DFT results

With r²SCAN, we obtain for calcium-doped Hf0.5Zr0.5O2 in the polar Pca2_1 phase, Ca on 6.25% of cation sites with compensating V_O on 3.12% of O sites ((111) film, biaxial strain ε = +2%, one quasi-random cation arrangement in a Hf15Zr15Ca2O62 cell) (remark: not checked against measurements) a lattice constant a of 5.306 Å, a lattice constant b of 5.101 Å and a lattice constant c of 5.148 Å. With r2SCAN+rVV10, we obtain for a rutile TiO2 supercell (8 formula units) containing 1 oxygen vacancy and 2 Sc substituting for Ti (most stable of the arrangements considered, (001) epilayer, 0% equibiaxial strain, symmetry Imm2, ideal rutile lattice directions, a no longer than b) (remark: not checked against measurements) a lattice constant a of 4.640 Å, a lattice constant b of 4.640 Å, a lattice constant c of 3.057 Å, a volume per formula unit of 32.84 Å³ and a largest deviation of a cell angle from 90° of 3.5 degrees. With r²SCAN, we obtain for wurtzite AlN with As on 4.17% of the anion sites (stress-free, Al48N46As2 cell) (remark: not checked against measurements) a lattice constant a of 3.144 Å and a lattice constant c of 5.033 Å. With r2SCAN+rVV10, we obtain for a rutile TiO2 supercell (16 formula units) containing 1 oxygen vacancy and 2 Al substituting for Ti (lowest arrangement found, (001) film at 0% biaxial strain, space group Fmm2, the ideal rutile cell's axes a ≤ b) (remark: not checked against measurements) a lattice constant a of 4.568 Å, a lattice constant b of 4.568 Å, a lattice constant c of 2.941 Å, a volume per formula unit of 30.68 Å³ and a largest deviation of a cell angle from 90° of 1.1 degrees. With DFT-LDA, we obtain for wurtzite ZnO alloyed with Na and In at 8.33% and 8.33% of the cation sites, respectively (unstressed, disorder represented by a single Zn40Na4In4O48 quasirandom cell) (remark: not checked against measurements) a lattice constant a of 3.249 Å and a lattice constant c of 5.181 Å. With GGA-PBEsol, we obtain for vacancy-compensated Ge-doped zinc-blende AlN (Ge on 18.8% and vacancies on 6.25% of cation sites) (unstressed, disorder represented by a single Al36Ge9N48 quasirandom cell) (remark: not checked against measurements) a lattice constant a of 4.393 Å. With r2SCAN+rVV10, we obtain for SrHfO3 (perovskite, 8 f.u.) with Ga-for-Hf substitution (×1) and interstitial H (×1) (most favorable arrangement found, cell and ions relaxed, space group P1, referred to pseudo-cubic axes a ≤ b ≤ c) (remark: not checked against measurements) a lattice constant a of 4.049 Å, a lattice constant b of 4.062 Å, a lattice constant c of 4.077 Å, a volume per formula unit of 67.04 Å³, a mean bond angle at the anions that join octahedra of 158.0 degrees and a largest deviation of a cell angle from 90° of 0.4 degrees. With r²SCAN, we obtain for Sr5Al9 (R-3m) a lattice constant a (hexagonal axes) of 5.857 Å and a lattice constant c (hexagonal axes) of 35.660 Å. Calculations on wurtzite AlN alloyed with Li and V at 4.17% and 4.17% of the cation sites, respectively (unstressed, disorder represented by a single Al44Li2V2N48 quasirandom cell) with HSE (remark: not checked against measurements) yield a lattice constant a of 3.115 Å and a lattice constant c of 4.964 Å. With r2SCAN+rVV10, we obtain for wurtzite AlN doped with 16.7% Gd on the cation sites ((0001) film, biaxial strain ε = -2%, one quasi-random cation arrangement in an Al40Gd8N48 cell) (remark: not checked against measurements) a lattice constant a of 3.163 Å and a lattice constant c of 5.183 Å. Calculations on rock salt Al0.67Sc0.33N with Si on 12.5% of the cation sites and compensating vacancies on 4.17% of the cation sites (stress-free, one quasi-random Al24Sc16Si6N48 cell) with DFT-LDA (remark: not checked against measurements) yield a lattice constant a of 4.161 Å. Calculations on a (110)-oriented SrTiO3/CaHfO3 perovskite superlattice (1 and 1 cation planes in turn, stress-free, space group Ccc2, pseudocubic axes a ≤ b) with r2SCAN+rVV10 (remark: not checked against measurements) yield a lattice constant a of 3.923 Å, a lattice constant b of 3.923 Å, a lattice constant c of 4.029 Å, a volume per formula unit of 62.01 Å³, a mean bond angle at the anions that join octahedra of 154.2 degrees and a largest deviation of a cell angle from 90° of 0.1 degrees. When RhAl (Pm-3m) is measured, a = 2.98 Å (CsCl type). Calculations on B2 RhAl (Pm-3m) with GGA-PBEsol yield a lattice constant a of 2.972 Å. With DFT-LDA, we obtain for w-AlN with 6.25% O on the anion sublattice and 2.08% compensating vacancies on the cation sublattice ((0001) film under +2% biaxial epitaxial strain, Al47N45O3 cell) (remark: not checked against measurements) a lattice constant a of 3.151 Å and a lattice constant c of 4.866 Å. With DFT-LDA, we obtain for Ruddlesden-Popper-type Sr2TiO4 with calcium substituting for 4 of the strontium atoms in 4 formula units (lowest arrangement found, stress-free, space group P-421m, the ideal Ruddlesden-Popper cell's axes a ≤ b) (remark: not checked against measurements) a lattice constant a of 3.827 Å, a lattice constant b of 3.827 Å, a lattice constant c of 11.896 Å, a volume per formula unit of 87.12 Å³ and a mean bond angle at the anions that join octahedra of 173.0 degrees. Calculations on Ruddlesden-Popper Sr2TiO4 ((001) film at -0.5% biaxial strain, space group I4/mmm, the ideal Ruddlesden-Popper cell's axes a ≤ b) with GGA-PBEsol (remark: not checked against measurements) yield a lattice constant a of 3.853 Å, a lattice constant b of 3.853 Å, a lattice constant c of 12.540 Å, a volume per formula unit of 93.07 Å³ and a mean bond angle at the anions that join octahedra of 180.0 degrees.